Formula, Symmetry, System, Theory, Result
Li2BeZnGa2As4, P-4m2, -, r2SCAN+rVV10, density 4.82 g/cm³; cohesive energy 3.20 eV/atom
VAs2, I4/mcm, no spin, DFT-r2SCAN, density 7.12 g/cm³; cohesive energy 3.76 eV/atom; states at Fermi level 0.692 per eV per atom
Li2Cd29Sn2Te32, P-4m2, -, DFT-r2SCAN, density 5.49 g/cm³; energy above competing phases 33 meV/atom; cohesive energy 2.29 eV/atom
Ca3Mg3Al10Te20, R3, -, DFT-r2SCAN, density 4.25 g/cm³; energy above competing phases 46 meV/atom; cohesive energy 3.40 eV/atom
MgMnAuTe6, Pca21, -, DFT-r2SCAN, density 6.75 g/cm³; cohesive energy 2.78 eV/atom; states at Fermi level 0.33 per eV per atom
La2Bi4O9, P-1, -, DFT-r2SCAN, density 7.89 g/cm³; cohesive energy 4.94 eV/atom
TiTa3N4, P-6m2, -, DFT-r2SCAN, density 12.75 g/cm³; energy above competing phases 124 meV/atom; cohesive energy 7.34 eV/atom; states at Fermi level 0.35 per eV per atom
Ge2MoN4, P63/mmc, -, DFT-r2SCAN, density 6.14 g/cm³; energy above competing phases 10 meV/atom; cohesive energy 4.99 eV/atom